When LT-TiPtGe (+1.6% [001] uniaxial strain) is calculated with PBE, the energy relative to the unstrained cell is 1.435 meV/atom and the uniaxial stress, positive in tension is 1.651 GPa.